First-principles data

## Co3Ru (space group P-6m2)
r²SCAN results
remark: Frozen waves, with the older PAW data and other k-points and smearing, don't reproduce the mode at 144 cm⁻¹, so its frequency and any shift are doubtful
% change in a per 1% change in cell volume: 0.33
percent expansion of the c axis for 1% volume expansion: 0.34

## W3MoS8 (space group P-6m2), electrons
HSE06 + spin-orbit coupling results
largest ratio of power factor to scattering time at 300 K: 10 ×10¹⁰ W/(m K² s)
largest ratio of power factor to scattering time at 600 K: 30 ×10¹⁰ W/(m K² s)
largest ratio of power factor to scattering time at 900 K: 53 ×10¹⁰ W/(m K² s)